DFT results

an intermediate of the gas-phase ligand exchange Sc(N(CH3)2)3 + BH3 → ScH(N(CH3)2)2 + BH2N(CH3)2, singlet, with both the old and the new bonds
functional: ωB97X-D3(BJ)
scissile Sc–N bond distance: 2.18 Å
Mayer bond order for the scandium–nitrogen bond that undergoes cleavage in the reaction: 0.44
scissile B–H bond distance: 1.25 Å
Mayer bond order for the boron–hydrogen bond that undergoes cleavage in the reaction: 0.78
distance between the Sc and H atoms that become bonded in the reaction: 2.22 Å
Sc-H MBO (bond formed on reaction): 0.18

gas-phase protolysis Sc(Me-amd)Cp2 + N2H4 → Sc(NH2NH)Cp2 + HMe-amd, HMe-amd: N,N'-dimethylacetamidine, Me-amd: N,N'-dimethylacetamidinate
functional: ωB97X-D3(BJ)
Sc–N interatomic distance for the bond that reacts in the first reactant: 2.18 Å
Sc-N Mayer BO (reacting bond, reactant 1): 1.16
Hirshfeld partial charge on the Sc atom of the first reactant: 0.42 e
length of the reacting H–N bond in the second reactant: 1.02 Å
MBO(H–N) for the reacting bond in the second reactant: 0.99